r²SCAN+rVV10 run on Mo(NMe2)4 adsorbed on amorphous SiO2 with 4.1 Si-CH3 per nm², coverage 0.69 per nm², intact (remark: one small patch, and a learned potential made the glass) finished: distortion energy of the surface on adsorption = 0.01 eV, E(adsorbate in adsorbed geometry) − E(relaxed free adsorbate) = 0.06 eV, interaction energy of the deformed adsorbate and surface = -0.73 eV, E_c^nl contribution to E_ads = -0.55 eV
r²SCAN+rVV10 run on B2H6 adsorbed on H-terminated Si(100)-(2×1) with one H per dimer atom, coverage 0.85 per nm², intact finished: distortion energy of the surface on adsorption = 0.00 eV, E(adsorbate in adsorbed geometry) − E(relaxed free adsorbate) = 0.00 eV, interaction energy of the deformed adsorbate and surface = -0.18 eV, E_c^nl contribution to E_ads = -0.15 eV
r²SCAN+rVV10 run on BuNH2 adsorbed on hydroxylated monoclinic HfO2(-111), with 2.3 terminal OH and 2.3 bridging OH per nm², coverage 0.76 per nm², intact finished: distortion energy of the surface on adsorption = 0.23 eV, E(adsorbate in adsorbed geometry) − E(relaxed free adsorbate) = 0.12 eV, interaction energy of the deformed adsorbate and surface = -2.11 eV, E_c^nl contribution to E_ads = -0.45 eV
r²SCAN+rVV10 run on atomic O adsorbed on amorphous Al2O3 with 7.2 F per nm², coverage 0.90 per nm² (remark: one small patch, and a learned potential made the glass; the surface is metastable, as it has a lower form; a bond of the surface opens) finished: distortion energy of the surface on adsorption = 1.50 eV, interaction energy of the deformed adsorbate and surface = -3.66 eV, E_c^nl contribution to E_ads = -0.09 eV, change in zero-point energy upon adsorption = 0.09 eV, highest harmonic ν̃ of the adsorbate = 943 1/cm